Computed values

## AuCd(11-20) slab in P-6m2, 7.6 Å thick layer
PBEsol results
electronic DOS in a window of about ±0.2 eV centered on the Fermi energy: 0.449 states/eV per atom

## Sn3SiGe4 in P-43m
PW91 results
electronic DOS in a window of about ±0.4 eV centered on the Fermi energy: 0.065 states/eV per atom
ΔE_mix vs. F-43m SiGe and F-43m SnGe: 29.67 meV/atom

## Ba3ZrTi2O9 in P-3m1, V_Ba (q = 0) (site 2 of 2), relative to the pure elements, supercell of 30 atoms
MACE-MPA-0 (machine-learned potential) results
formation energy E_f: 7.9 eV

## SnSi2 in I4_1/amd
LDA results
electronic DOS in a window of about ±0.2 eV centered on the Fermi energy: 0.329 states/eV per atom

## In2AlGaS6 in R3
PBEsol results
harmonic average of the effective mass of holes over crystal directions: 0.631 m₀
Voigt–Reuss–Hill shear modulus: 30.45 GPa
E_VRH: 81.63 GPa
max. Γ phonon freq. (computed cell): 359.3 1/cm
ΔE_mix vs. R3c InGaS3 and R3c InAlS3: 1.812 meV/atom
Poisson's ratio (Hill): 0.340

## Cu2Bi2Al2S3Cl8 in P6_3/m
PET-OMat-S+D3(BJ) (machine-learned potential) results
average volume per atom: 25 Å3/atom

## LaSi2NbO8(100) slab in I-4m2, 3.4 Å thick layer
PBEsol results
IP: 6.8 eV

## MnCoNi2 in Pmmm, (110) surface, 4.1 Å film
PBE results
work function: 4.7 eV

## KMgAs in P6_3mc
PBEsol results
calculated largest spacing between adjacent energy levels near the Fermi level: 0.329 eV
calculated E_gap (HOMO-LUMO): 0.329 eV

## ZrTiN2 in P4/mmm, V_Ti (q = 0), relative to the pure elements, supercell of 32 atoms
SevenNet-l3i5 (machine-learned potential) results
formation energy E_f: 2.8 eV

## Al3Co, (111)-oriented film, thickness ~11 Å, Ag replacing the outermost Al atoms
LDA results
avg. NN distance rNN: 2.482 Å
geometric thickness (center to center of the outermost atoms): 8.807 Å
substituent–host NN distance in the slab: 2.668 Å

## HfZrTaSe6, Sb substituting for Se (next to 2 Ta and 1 Zr) in a sheet, 1 in 18
PW91 results
work function: 5.0 eV